Simulation summary

crystal	symmetry	system	theory	remark	electron affinity χ [eV]
SrBiO2Br	P2_1/m	(110) slab, 10.8-Å-thick slab	hybrid DFT (HSE06)	-	2.4
K4OBr2	I4/mmm	(100) surface, 7.7 Å film	vdW-DF2	-	2.6
SiSn	P4_322	(001) slab, 5.9 Å film with H-terminated surfaces	vdW-DF-cx	-	3.3
LiLuF4	I41/a	(101) surface, 9.2 Å film	OFR2	-	1.5
TiWO5	Cm	(010) surface, 3.8 Å film	HISS	-	3.5
WMo2Se4Te2	Cm	isolated sheet, 1 layer thick	r²SCAN+D3(BJ)	doubtful	4.1
CdHg2Zn2Te5	C2	(100) surface, 20.0 Å film	r²SCAN+D4	-	4.4
RbAu2PSe4	I222	(010) slab, 12.0-Å-thick slab	DFT (r2SCAN)	-	3.5